First-principles data

[vdW-DF3-opt2] AgF₁₂P₂ (space group P-1), two-dimensional structure, number of layers: 2 (remark: doubtful: the average over energy may be far from the value at the Fermi level itself, and can even change the other way): near-Fermi-level density of states (DOS, window half-width ≈ 0.2 eV) = 0.369 states/eV per atom
[LDA] Ag₅Al₂ (110) surface (space group I4/mmm), 10.8 Å thin film: near-Fermi-level density of states (DOS, window half-width ≈ 0.2 eV) = 0.338 states/eV per atom
[HSE06] CuSi₄Ti₄ (010) surface (space group C2/m), 7.2 Å thin film: near-Fermi-level density of states (DOS, window half-width ≈ 0.2 eV) = 0.624 states/eV per atom
[r2SCAN] CaFe₂PSi, thin (100)-oriented layer, thickness of about 8 Å, with substitution of the outermost Ca by Y (remark: doubtful: this method may have relaxed the cell to another structure than the given one): near-Fermi-level density of states (DOS, window half-width ≈ 0.2 eV) = 0.485 states/eV per atom, spin polarization near the Fermi level = -30.45 %, largest local magnetic moment (spin contribution) = 2.651 μ_B
[r2SCAN+SOC] Hf₂Si (dihafnium silicide) (space group I4/mcm): near-Fermi-level density of states (DOS, window half-width ≈ 0.2 eV) = 0.343 states/eV per atom
[PBEsol+U] BiHoPd (space group F-43m): near-Fermi-level density of states (DOS, window half-width ≈ 0.2 eV) = 2.359 states/eV per atom, mean Fermi speed = 1.237 10⁵ m/s, spin polarization near the Fermi level = -76.52 %, largest local magnetic moment (spin contribution) = 3.320 μ_B
[rev-vdW-DF2] Hf2CSe (space group P63/mmc): near-Fermi-level density of states (DOS, window half-width ≈ 0.2 eV) = 0.174 states/eV per atom
[PBEsol] Fe4ZnGa (space group C2/m), (100) surface, 3.5 Å film: near-Fermi-level density of states (DOS, window half-width ≈ 0.2 eV) = 0.714 states/eV per atom, spin polarization near the Fermi level = -50.10 %, largest local magnetic moment (spin contribution) = 2.728 μ_B
[v2-sregTM] V₄W₅ (110) surface (space group I4/mmm), 13.0 Å thin film: near-Fermi-level density of states (DOS, window half-width ≈ 0.2 eV) = 0.833 states/eV per atom
[r2SCAN] ordered LaIn₀.₅Ga₀.₅ (110) surface (space group P4/mmm), 5.4 Å thin film (remark: doubtful): near-Fermi-level density of states (DOS, window half-width ≈ 0.2 eV) = 0.717 states/eV per atom
[BEEF-vdW] MnCoPt2Ni2 (space group P2/m), (001) surface, 6.3 Å film: near-Fermi-level density of states (DOS, window half-width ≈ 0.2 eV) = 0.711 states/eV per atom, spin polarization near the Fermi level = -25.52 %, largest local magnetic moment (spin contribution) = 3.601 μ_B
[PBEsol] Pt3Si (space group C2/m): near-Fermi-level density of states (DOS, window half-width ≈ 0.2 eV) = 0.216 states/eV per atom
[PBEsol] PtNiAl2 (space group Fm-3m), (110) surface, 6.3 Å film: near-Fermi-level density of states (DOS, window half-width ≈ 0.2 eV) = 0.420 states/eV per atom
[rev-vdW-DF2] Mg₆Pd₂Zn (space group P-3m1): near-Fermi-level density of states (DOS, window half-width ≈ 0.2 eV) = 0.256 states/eV per atom
[r2SCAN] CoFe₂ (space group P-6m2) (remark: doubtful: a missing or small moment may come from starting with too little spin, or none): near-Fermi-level density of states (DOS, window half-width ≈ 0.2 eV) = 1.452 states/eV per atom
[r2SCAN+SOC] AuCaSr₂ (010) surface (space group Pnma), 10.3 Å thin film: near-Fermi-level density of states (DOS, window half-width ≈ 0.2 eV) = 0.888 states/eV per atom
[HSE06] Ca2Pd2In3, (110) film, about 8 Å thick (on the ordered crystal's own axes), with Ba for the outermost Ca (remark: doubtful): near-Fermi-level density of states (DOS, window half-width ≈ 0.2 eV) = 0.414 states/eV per atom
[LDA] ReB2-type ruthenium diboride (10-10) surface, 10.0 Å thin film: near-Fermi-level density of states (DOS, window half-width ≈ 0.2 eV) = 0.370 states/eV per atom
[r2SCAN+SOC] AgAuSc (110) surface (space group I4mm), 12.4 Å thin film: near-Fermi-level density of states (DOS, window half-width ≈ 0.2 eV) = 0.520 states/eV per atom
[r2SCAN+rVV10] RhV (110) surface (space group P4/mmm), 15.3 Å thin film: near-Fermi-level density of states (DOS, window half-width ≈ 0.2 eV) = 1.011 states/eV per atom
[r2SCAN] NiPt₂ (001) surface (space group I4₁/amd), 17.1 Å thin film: near-Fermi-level density of states (DOS, window half-width ≈ 0.2 eV) = 1.096 states/eV per atom, spin polarization near the Fermi level = -57.87 %, largest local magnetic moment (spin contribution) = 1.055 μ_B
[HSE06] V10Mo (space group C2/m), (001) surface, 11.2 Å film: near-Fermi-level density of states (DOS, window half-width ≈ 0.2 eV) = 0.978 states/eV per atom
[PBEsol] AgBa₂ (space group P-3m1): near-Fermi-level density of states (DOS, window half-width ≈ 0.2 eV) = 1.014 states/eV per atom, isotropic shear modulus μ (Hill approximation) = 4.83 GPa, E_Hill = 12.67 GPa, C11 = 20.77 GPa, C12 = 7.55 GPa, C13 = 7.44 GPa
[GAM] In₃IrRh₂ (010) surface (space group Cmmm), 19.7 Å thin film: near-Fermi-level density of states (DOS, window half-width ≈ 0.2 eV) = 0.461 states/eV per atom